Computed values

Crystal	Space group	System	Functional	Density of states within about 0.4 eV of the Fermi level [states/eV per atom]
GaNi3LaB	P-31m	neutral point defect V_Ga, 36 atoms per supercell	BEEF-vdW	0.579